Calculated properties

We ran MS-B86bl on Ge3Si4C5 [P3m1] and found that its density of states N(E) averaged over approximately E_F ± 0.4 eV is 0.165 states/eV per atom.
When GaScYLaC [Pmmm] is calculated with WC, the density of states N(E) averaged over approximately E_F ± 0.4 eV is 0.582 states/eV per atom.
When Os2Lu2O7 [Fd-3m] is calculated with r2SCAN, the density of states N(E) averaged over approximately E_F ± 0.4 eV is 0.234 states/eV per atom, the spin polarization around the Fermi energy is -91.34 % and the largest single-site spin moment (m_max) is 1.658 Bohr magnetons.
We ran MS0 on TaW4MoN6 [P-6m2] (+3% biaxial strain in the (11-20) plane) and found that its density of states N(E) averaged over approximately E_F ± 0.4 eV is 0.502 states/eV per atom.
We ran PBEsol on Ti3VMo4Pd4 [I4mm] and found that its density of states N(E) averaged over approximately E_F ± 0.4 eV is 0.670 states/eV per atom.
When AgNiCo3Nb [R3m] is calculated with r2SCAN, the density of states N(E) averaged over approximately E_F ± 0.4 eV is 0.809 states/eV per atom, the spin polarization around the Fermi energy is -36.20 % and the largest single-site spin moment (m_max) is 1.657 Bohr magnetons.
We ran r2SCAN on YLuAu4O8 [I-4] and found that its density of states N(E) averaged over approximately E_F ± 0.4 eV is 0.535 states/eV per atom.
When Sn2Rh [Cmce] (-1% biaxial strain in the (010) plane) is calculated with r2SCAN, the density of states N(E) averaged over approximately E_F ± 0.4 eV is 0.348 states/eV per atom, the energy relative to the unstrained structure is 2.828 meV per atom and the half-trace of the in-plane stress tensor (compression negative) is -2.179 GPa.